First-principles data

Within HSE06 on r2SCAN geometries, an O atom (bonded to 1 In, 1 Ga and 1 Zn; 3.31 Å from the defect) at interstitial H (charge +1; as a hydroxyl; nearest metals Zn at 2.4 Å, In at 2.6 Å, In at 2.9 Å, In at 3.1 Å and Ga at 3.2 Å) in low-density non-crystalline InGaZnO₄ (mass density 5.24 g/cm³) (remark: such values missed their lab check; a learned potential made the glass) is found to have a ¹⁷O quadrupole coupling C_Q (eQV_zz/h) of 5.29 MHz.